Simulation summary

HfNi$_4$Si$_2$ (No. 136)
functional: r2SCAN
shortest Ni–Si bond length: 2.28 Å
shortest Hf–Si bond length: 2.74 Å